* MgZn₇Se₈ in F4̄3m, Re(Mg) center, atomically ordered alloy: DD-RSH-CAM nearest-neighbor Re-Se distance (charge state 0) 2.58 Å, displacement of Re from the lattice site in charge state 0 0.01 Å
* bare GaN(101̄0) surface, surface Ga atom (bonded to 4 N, and to Al of the adsorbate; 1.1 Å below the adsorbate-free surface's top heavy atom) beside reacted AlMe2Cl (split into CH3AlCl (on Ga and N) and CH3 (on Ga)), coverage 1.01 × 10¹⁴ cm⁻²: PBEsol ΔSCF on r²SCAN+rVV10 geometries (remark: its lab check passed, but had no case like this; its calibration, in a metal, may not carry over; other products may be lower) binding energy E_b of the gallium 2p3/2 level with respect to the vacuum level of the surface without adsorbates (calibrated to one measured line) 1121.71 eV